Within r2SCAN+rVV10, the reaction Hf-N + H2 → Hf-H + H-N of one molecule with one Hf-N bond in Hf₂Si₂O₅N₂ with an amorphous structure (at one 2.46 Å bond picked as typical, with the attacked Hf bonded to 5 O and 3 N, and the leaving N to 1 Si and 3 Hf at angles of 94°, 94° and 127° to the bond) (remark: a learned potential made the glass; other bonds change too) is found to have a ZPE(products) − ZPE(free reactant molecule) − ZPE(empty glass) of 0.30 eV.

The etch step (*CH2)Si(CH3)3 + H2O(g) → *CH3 + Si(CH3)3(OH)(g) (H2O breaking the last Si-C back bond) on α-cristobalite SiO2(101) with 4.9 single silanols per nm² (1.63 nm² cell) was studied in RPBE//r2SCAN+rVV10 (remark: not checked against measurements), where its reactant adsorption energy (negative if bound) equals -0.25 eV, its overall reaction energy (isolated reactants to isolated products) equals -1.14 eV, its ΔE_rxn from isolated reactants to adsorbed products (before desorption) equals -1.05 eV and its desorption energy E_des of the volatile product equals -0.10 eV.

P on Ge's site next to a vacancy of Ge in diamond-cubic Ge [Fd-3m] (at the measured lattice, charge 0, spin 1/2, about Cs symmetry, nucleus: Ge with 4 Ge at 2.44 to 2.48 Å, 2.48 Å from the atom with the most spin, mean of 2 alike) was studied in DD-PBE0 on HSE06 geometries (remark: probably depends on the cell's size; sensitive to the k-mesh), where its N↑ − N↓ in the atom's Voronoi cell equals 0.041 electrons.

Within HSE06 on r2SCAN geometries, a Zn atom (bonded to 4 O at 1.90 to 2.10 Å) in amorphous In-Ga-Zn oxide (In:Ga:Zn = 2:1:3) (defect-free, quenched sample 4) (remark: such values missed their lab check; a learned potential made the glass) is found to have a ⁶⁷Zn C_Q of -27.5 MHz.

An O atom (bonded to 2 In and 1 Ga; to 2 In and 2 Ga without the defect; 2.88 Å from the defect) at an O vacancy (charge +2; the missing O was bonded to 3 In and 1 Ga; nearest metals Ga at 2.3 Å, In at 2.3 Å, In at 2.4 Å, In at 2.7 Å and Ga at 2.9 Å) in amorphous In-Ga-O with In:Ga = 1:2 was studied in LAK on r2SCAN geometries (remark: such values missed their lab check; a learned potential made the glass), where its ¹⁷O quadrupole coupling constant (C_Q) equals 2.76 MHz.

The reaction Sn* + 4 F* + 2 Ga(NMe2)3(g) → Sn vacancy + SnF2(NMe2)2(g) + 2 GaF(NMe2)2(g) at a top Sn atom (originally bonded to 5 O and 1 F) on fluorinated rutile SnO₂(110) (9.3 F/nm²) (1.29 nm² cell) was studied in r2SCAN+rVV10 (remark: this method missed its lab check on which materials etch; sensitive to the slab's thickness), where its total reaction energy per atom removed equals 5.33 eV.

Within ωB97X-D3(BJ), the reactant adduct in the vapor-phase ligand-exchange step InF₃ + BBr₃ → InBrF₂ + BBr₂F (singlet) is found to have an interatomic distance R(In-F) for the bond cleaved during the reaction of 1.94 Å, a Mayer bond index of the In-F bond that the reaction cleaves of 0.84, an interatomic distance R(B-Br) for the bond cleaved during the reaction of 1.94 Å, a Mayer bond index of the B-Br bond that the reaction cleaves of 1.18, an In–Br separation for the bond created by the reaction of 2.77 Å and an In–Br Mayer BO (bond made in the reaction) of 0.30.

An O atom (bonded to 3 Ga; 2.10 Å from the defect) at interstitial H (charge -1; as a hydroxyl; nearest metals Ga at 2.4 Å, Ga at 2.5 Å, Ga at 2.8 Å, Ga at 3.0 Å and Ga at 3.0 Å) in glassy Ga₂O₃ was studied in r²SCAN (remark: such values missed their lab check; a learned potential made the glass; metals trap two of the electrons; includes a lasting rearrangement of the glass), where its ¹⁷O quadrupole coupling constant (C_Q) equals 5.25 MHz and its η_Q equals 0.55.

An O atom (bonded to 1 In and 3 Zn; 3.12 Å from the defect) at an O vacancy holding one H (charge +1; as H on metal; the missing O was bonded to 2 In and 2 Zn; nearest metals Zn at 2.0 Å, Zn at 2.0 Å, In at 2.2 Å, In at 2.9 Å and Zn at 3.2 Å) in amorphous In-Zn oxide (In:Zn = 1:5) was studied in r²SCAN (remark: not checked against measurements; a learned potential made the glass; without the cell's charged background, about 0.2 eV higher per unit of positive charge; with the core hole its sign may differ), where its initial-state ΔBE(O 1s) vs. the O mean in the defect-free film equals 0.54 eV and its initial-state oxygen 1s core-electron binding energy minus that of the same atom without the defect equals 0.22 eV.

Si on Hf's site next to Zr on Hf's site in monoclinic HfO2 [P21/c] (charge -1, spin 1/2, about C1 symmetry, nucleus: O with 1 Si at 1.67 Å and 2 Hf at 2.11 to 2.19 Å, 1.67 Å from the atom with the most spin) was studied in HSE, where its isotropic ¹⁷O hyperfine constant A_iso equals -63.9 MHz, its axial component of the ¹⁷O hyperfine tensor, (A∥ − A_iso)/2 equals -8.68 MHz, its oxygen-17 quadrupole coupling constant (QCC) equals -3.36 MHz, its quadrupolar asymmetry parameter η_Q equals 0.56, its N↑ − N↓ in the atom's Voronoi cell equals 0.053 electrons and its s-projected spin magnetization within the atom's PAW sphere equals 0.007 electrons.

Within DD-r2SCAN, the N_O–Y_Zr pair in monoclinic zirconia (in its lowest form at each charge) (remark: not checked against measurements) is found to have a relaxation volume for q = +3, E_F at the VBM of 12.8 Å3 and a relaxation volume for q = +3, E_F at the CBM of 13.8 Å3.

A Mo atom (in a molecule with no bond to the surface; bonded to 6 C) of intact adsorbed Mo(CO)6 on amorphous InGaZnO₄ with a surface OH density of 6.9 nm⁻² (coverage 0.86 per nm²) was studied in r2SCAN+rVV10 (remark: one small patch, and a learned potential made the glass; the surface is metastable, as it has a lower form), where its shortest Mo–C bond equals 2.03 Å, its distance from Mo to its farthest bonded C neighbor equals 2.08 Å and its z coordinate relative to the highest non-hydrogen atom of the slab without adsorbate equals 2.1 Å.

Within harmonic transition-state theory on optB88-vdW//rev-vdW-DF2, the elementary step Co(CO)₃(NO)* → Co(CO)₂(NO)* + CO* on the Al/Co termination of CoAl(110) in the presence of 17.6 preadsorbed Co atoms/nm² (0.91 nm² cell) (remark: the same calculation in rev-vdW-DF2 missed its lab check on clean surfaces' barriers; only an estimate, as no saddle converged; may be too fast, as any rise to the separated fragments isn't counted; further bonds break past the saddle) is found to have a common logarithm of the reaction probability per molecule striking the surface from the gas at 300 °C of 0.0.

Within optB88-vdW//rev-vdW-DF2, the reaction Al(CH2CHCH2)I2* → Al(CH2CHCH2)I* + I* on Al-terminated Ni2Al3(10-11) (remark: the same calculation in rev-vdW-DF2 missed its lab check) is found to have an E_TS − E_IS, with the adsorbed reactant as initial state of 0.41 eV and a saddle-point energy with respect to the gaseous reactant of -2.95 eV.

the reaction Rh(acac)(CO)2* → Rh(CO)2* + acac* on Rh(211) precovered with 5.6 CH3 per nm² (1.78 nm² cell, acac: acetylacetonate) was studied in optB88-vdW//rev-vdW-DF2 (remark: the same calculation in rev-vdW-DF2 missed its lab check on clean surfaces' barriers), where its E_TS − E_IS, with the adsorbed reactant as initial state equals 0.27 eV, its saddle-point energy with respect to the gaseous reactant equals -2.06 eV and its change in transition-state energy from the clean surface, with both energies relative to the gas equals 1.66 eV.

Within RPBE//rev-vdW-DF2, AlH₂(Me-amd) on Cu(111) (Me-amd: N,N'-dimethylacetamidinate) (remark: the same calculation in rev-vdW-DF2 missed its lab check; some starts fell apart, so it may be short-lived) is found to have a ΔE_ads (negative for stable adsorption) of 0.45 eV and a formation energy (reference phases: Al(s), CH₄(g), NH₃(g), H₂(g)) of 5.43 eV.

An In atom (bonded to 6 O at 2.10 to 2.63 Å) in amorphous 3:2:1 indium-gallium-zinc oxide (defect-free, quenched sample 3) was studied in r²SCAN (remark: such values missed their lab check, which had only other elements; a learned potential made the glass), where its quadrupole coupling constant C_Q of ¹¹⁵In equals 265 MHz and its η_Q equals 0.23.

Within r2SCAN + T-matrix and Boltzmann transport, the point defect Re_C in diamond (carbon) (charge +1, 2 unpaired electrons, no free-carrier scattering, 1e20 defects/cm³) (remark: this method missed its lab check on dopants that give free carriers; leaves out scattering by the defect's spin or reorientation) is found to have a mean defect scattering rate of 4 THz phonons of 240 ns⁻¹, a mean defect scattering rate of 6 THz phonons of 110 ns⁻¹, a mean defect scattering rate of 8 THz phonons of 49 ns⁻¹, a mean defect scattering rate of 12 THz phonons of 71 ns⁻¹, a mean defect scattering rate of 16 THz phonons of 160 ns⁻¹ and a mean defect scattering rate of 24 THz phonons of 130 ns⁻¹.

Within rev-vdW-DF2 on r2SCAN+rVV10 geometries, the reaction Si-O + H2S → Si-SH + H-O of one molecule with one Si-O bond in organosilicate glass (SiCOH) with CH3/Si = 1/3 (Si₃₀C₁₀O₅₅H₃₀ model) (at one 1.6 Å bond picked as typical, with the attacked Si bonded to 4 O, and the leaving O to 2 Si at an angle of 145° to the bond) (remark: the same calculation in r2SCAN+rVV10 missed its lab check on reaction energies; the glass is a bond-switching model) is found to have a reaction energy relative to the gas-phase molecule and the pristine glass (negative = exothermic) of 1.27 eV.

Within HSE, a near-interface V_In in a pseudomorphic In₀.₅Ga₀.₅As/InP(001) heterostructure (2.2 Å into the In0.5Ga0.5As from interface 1, at a site bonded to 4 As) (remark: one site in one model; the defect moves or rebonds away from this site) is found to have a net spin magnetic moment in charge state +3 of 0.00 μB and a shortest As–As internuclear distance across the vacancy with defect charge q = +3 of 2.48 Å.

Within r2SCAN with half a core hole, an O atom (neighbours In at 2.14 Å (which has 6 O), In at 2.16 Å (6 O), In at 2.17 Å (5 O), In at 2.21 Å (5 O); 3.04 Å from the defect) at an O vacancy (charge 0; the missing O was bonded to 3 In; nearest metals In at 2.3 Å, In at 2.3 Å, In at 2.4 Å, In at 2.8 Å and In at 3.2 Å) in amorphous In-Zn-O with In:Zn = 5:1 (1 eV broadening, energy scale calibrated to ZnO's measured peak) (remark: not checked against measurements; a learned potential made the glass) is found to have an O K-edge XAS peak cross-section (1st of 3 peaks) of 1.21 Mb, an O K-edge absorption cross section at the 2nd of 3 peaks of 0.78 Mb and an O K-edge XAS peak height (absolute cross section, 3rd of 3 peaks) of 0.75 Mb.

Within PBEsol + non-self-consistent spin-orbit coupling on rescaled r2SCAN geometries, a free-standing 0.41 nm diameter [001] nanowire of HfSi2 [Cmcm] (3 atoms per repeat, as HfSi2, 300 K, current along the wire) (remark: not checked against measurements; functionals differ widely on its moments; very sensitive to the Fermi level) is found to have a ballistic conductance of 1.54 G₀, a ballistic conductance per unit cross-sectional area of 0.902 ×10¹⁵ S/m², a conductance per unit cross section relative to bulk in the ballistic limit of 2.17 and a σ/σ_bulk in the constant relaxation time approximation with τ = τ_bulk of 1.17.

The band of the symmetric stretch of H bonded to Ru and Si (mixed with the antisymmetric stretch of H bonded to Ru and Si; 2 modes per cell) at the reacting site before the step Cl* + SiH3* → SiH3Cl (earlier: SiH3Cl dissociates at its bond to Cl) on bare Ru(0001) (1.0 nm² cell) was studied in GGA-PBEsol (remark: such values missed their lab check in r2SCAN+rVV10), where its intensity-weighted centroid of the harmonic frequencies equals 1776 cm^-1.

Within optB88-vdW//rev-vdW-DF2, MoO₂I₂ on the (110) surface of molybdenum precovered with 10.7 NH species per nm² (1.12 nm² cell) (remark: the same calculation in rev-vdW-DF2 missed its lab check on clean surfaces; the layer rearranges into a higher form than its reference, and a lower one may exist; it may split as it lands) is found to have an adsorption energy relative to that on the clean surface (positive = destabilized) of 3.15 eV.